Calculated properties

| compound | space group | theory | conduction-band density-of-states effective mass [m₀] | effective DOS Nc (T = 300 K) [per cm³] | CB1–CB2 separation [eV] | hole eff. mass [m₀] | valence band DOS mass [m₀] | hole effective density of states (Nv) at 300 K [per cm³] |
|---|---|---|---|---|---|---|---|---|
| TlBS3 | P2_1/c | r2SCAN meta-GGA | 0.98 | 2.4e+19 | 0.11 | 1.6 | 1.8 | 6e+19 |